Simulation summary

When a (110) thin film of AlCuCoIr (thickness t ≈ 8 Å) is calculated with LDA, the electron work function is 5.1 eV.